Simulation summary

Calculations on the O-site N dopant in low-density a-InGaZnO4 (5.53 g/cc) (at an O site with original In–O bond lengths of 2.13, 2.16, 2.22 and 2.34 Å) with HISS (remark: a learned potential made the glass; not checked against measurements, and a related check on crystals missed; one site in one model) yield a reaction energy Er for occupying the vacant O site from ½N2 (charge state going from 0 to -1, electron chemical potential at the CBM, negative if downhill) of -0.17 eV and a reaction energy Er for occupying the vacant O site from ½N2 (charge state going from +2 to -1, electron chemical potential at the CBM, negative if downhill) of -2.04 eV.
With transition-state theory on HSE06-D3(BJ)//r²SCAN+rVV10, we obtain for the reaction O-H* + Mo(MeCp)(CO)2(NO) → O-Mo(CO)2(NO)* + MeCpH (Mo(MeCp)(CO)2(NO) = dicarbonyl(methylcyclopentadienyl)(nitrosyl)molybdenum) on amorphous SiO2 with 4.1×10¹⁴ OH/cm² (A = 1.45 nm², P = 10 Pa) (remark: not checked against measurements; one patch of a glass that a learned potential made; the slab has a lower form) an Arrhenius activation energy for product desorption into the gas phase at 250 °C of 0.82 eV and a log10 of the desorption rate constant of the gaseous product in s⁻¹ at 250 °C of 9.7.